Task: estimate the LDA result for InGa [P4/mmm] (using the InSn cell parameters).
Answer: mean density of states in a window of roughly ±0.2 eV centred on E_F 0.475 states/eV per atom

Q: What does LDA give for KNa3TiS4 [P-43m]?
A: The ΔH_f is -1.36 eV atom⁻¹.

Task: estimate the optB88-vdW result for RuRhP [F-43m].
Answer: mean density of states in a window of roughly ±0.2 eV centred on E_F 1.007 states/eV per atom and average Fermi velocity 4.609 10⁵ m/s

Task: estimate the TM result for Hf3ZrGe4 [Cm].
Answer: mean density of states in a window of roughly ±0.4 eV centred on E_F 0.363 states/eV per atom

Task: estimate the PBEsol result for Ta2MoO8 [Cmm2].
Answer: conduction-band effective mass 0.64 m₀

Q: What does PBEsol give for Sc2HfN2 [R-3m] (remark: doubtful)?
A: The in-plane Drude plasma frequency is 2.945 eV and the out-of-plane (c-axis) ρλ product is 44.73 10⁻¹⁶ Ω m².

Task: estimate the r²SCAN result for AlGa3P2Sb2 [C2] (-3% (100) biaxial strain).
Answer: maximum distance from Sb to its first-shell neighbors 2.619 Å and (100) out-of-plane strain 2.644 %

Q: What does HSE06 give for TaNi6Sn [P4/mmm]?
A: The mean density of states in a window of roughly ±0.2 eV centred on E_F is 0.420 states/eV per atom, the G_VRH is 93.30 GPa, the Hill Young's modulus E_H is 243.0 GPa, the c11 is 302.4 GPa, the c12 is 158.0 GPa and the c13 is 158.7 GPa.

Task: estimate the PBEsol result for Li2NaInCl6 [R3] (-2.4% biaxial strain in the (10-10) plane).
Answer: volume per atom 21.1 A^3/atom

Q: What does SevenNet-l3i5 (machine-learned potential) give for Ru2Ga3 [I4/mmm] (remark: without LO-TO splitting)?
A: The highest-frequency Γ mode without LO–TO splitting is 254 cm^-1.

Q: What does r²SCAN give for TaRh [P4/mmm]?
A: The volume per atom is 15.6 A^3/atom.

Task: estimate the rev-vdW-DF2 result for Hf4RhIn [P4/mmm].
Answer: volume per atom 20.5 A^3/atom

Q: What does r2SCAN+D3(BJ)-ATM give for yttrium indium oxide [Pnma]?
A: The static relative permittivity is 35.7.
Measurements on YInO3 (hexagonal, P63cm) find a static permittivity of 10 (298 K, impedance analysis).

Q: What does HISS give for TiTaCu [P4/nmm]?
A: The lowest q = 0 optical phonon frequency ν_opt (minus sign if imaginary) is 95.58 cm^-1.

Q: What does HISS give for PbSiP2 [I-42d] (using the CdSiP2 cell parameters)?
A: The mean density of states in a window of roughly ±0.2 eV centred on E_F is 0.184 states/eV per atom.

Task: estimate the GW (G0W0 from r2SCAN) result for Be2Zn4S5Se [P3m1].
Answer: computed band gap 3.41 eV

Task: estimate the HISS result for tantalum mononitride [P-62m] (external pressure of 6 GPa).
Answer: computed band gap 0.00 eV
In experiments on TaN (ε, hexagonal, P-62m) at ambient pressure, the band gap is 0 eV (a metal, no gap).

Task: estimate the PBEsol result for Be2Zn2S3Se [Pm].
Answer: transverse elastic wave velocity in the polycrystal 3.319 km/s and Debye temperature Θ_D from the average sound velocity 425.8 K

Q: What does SevenNet-l3i5 (machine-learned potential) give for Ca3NbO4 [P2/c]?
A: The volume per atom is 13.1 A^3/atom.

Task: estimate the r2SCAN+SOC result for In4Co4BiSb3 [P-43m] (uniaxially strained by +2% along [110]).
Answer: volume per atom 19.9 A^3/atom

Q: What does rMS-RPBEl give for RhAl5 [P4/mmm]?
A: The volume per atom is 15.7 A^3/atom.

Task: estimate the LDA result for Ba3HfTiSnO9 [P3m1] (remark: doubtful: it includes the strain energy of another functional's geometry).
Answer: ΔH_f -3.34 eV atom⁻¹

Q: What does r2SCAN+D3(BJ) give for BSeF [R3m]?
A: The lowest q = 0 optical phonon frequency ν_opt (minus sign if imaginary) is 211.7 cm^-1.

Q: What does r²SCAN give for SrCoO6Br [P312] (using the SrCoO6I cell parameters)?
A: The computed band gap is 1.10 eV.